DFT results

Calculations on a (101) slab of Sr₃Al₂P₄ [C2/c] with r²SCAN+rVV10 yield an E_vac − E_CBM (semilocal DFT) of 2.29 eV and an ionization potential (semilocal DFT) of 3.86 eV. Calculations on a (111) slab of Cs₂NaAsBr₆ [Fm-3m] with r²SCAN+rVV10 (remark: about 1.0 eV more on a face of like energy) yield an E_vac − E_CBM (semilocal DFT) of 2.63 eV and an ionization potential (semilocal DFT) of 5.35 eV. With r2SCAN, we obtain for a (10-14) slab of calcite-type indium borate [R-3c] an E_vac − E_CBM (semilocal DFT) of 4.06 eV and an ionization potential (semilocal DFT) of 7.65 eV. With r²SCAN+rVV10, we obtain for a (0001) slab of rhombohedral neodymium oxyfluoride (remark: 4f levels left out) an E_vac − E_CBM (semilocal DFT) of 1.59 eV and an ionization potential (semilocal DFT) of 6.49 eV. With r²SCAN+rVV10, we obtain for a (001) slab of RbAg₃Te₂ [C2/m] an E_vac − E_CBM (semilocal DFT) of 2.11 eV and an ionization potential (semilocal DFT) of 2.73 eV. With r²SCAN+rVV10, we obtain for the (010) surface of BaZnF4 [Cmc21] an E_vac − E_CBM (semilocal DFT) of 2.31 eV and an ionization potential (semilocal DFT) of 7.69 eV. Calculations on a (010) slab of YMoN₃ [C2/c] with r2SCAN (remark: about 0.4 eV less on a face of like energy) yield an E_vac − E_CBM (semilocal DFT) of 3.87 eV and an ionization potential (semilocal DFT) of 6.23 eV. With r²SCAN+rVV10, we obtain for a (100) slab of SrLa₂WO₇ [P2₁/c] (remark: about 1.1 eV more on a face of like energy) an E_vac − E_CBM (semilocal DFT) of 0.50 eV and an ionization potential (semilocal DFT) of 3.93 eV. With r²SCAN+rVV10, we obtain for a (110) slab of half-Heusler LiMgSb [F-43m] an E_vac − E_CBM (semilocal DFT) of 3.14 eV and an ionization potential (semilocal DFT) of 4.61 eV. With r²SCAN+rVV10, we obtain for the (100) surface of Ag2HgSnTe2Se2 [C2] an E_vac − E_CBM (semilocal DFT) of 4.83 eV and an ionization potential (semilocal DFT) of 4.95 eV. Calculations on a (010) slab of InGa₂As₃ [Cc] with r²SCAN+rVV10 yield an E_vac − E_CBM (semilocal DFT) of 4.44 eV and an ionization potential (semilocal DFT) of 5.08 eV. With r²SCAN+rVV10, we obtain for a (100) slab of CdZr(AsO₄)₂ [I-4m2] an E_vac − E_CBM (semilocal DFT) of 4.08 eV and an ionization potential (semilocal DFT) of 8.07 eV.